Simulation summary

- SiOCH model surface of methylated a-SiO2 (2.8 Si-CH3/nm², 1.4 OH/nm²), hexafluoroacetylacetone (enol) adsorbed, 1.45 nm² periodic slab, gas held at 10 Pa: transition-state theory on r²SCAN+rVV10 (remark: not checked against measurements; one patch of a glass that a learned potential made; the slab may have a lower form) log10(θ) at adsorption-desorption equilibrium for the intact molecule, 250 °C, reactions ignored -6.8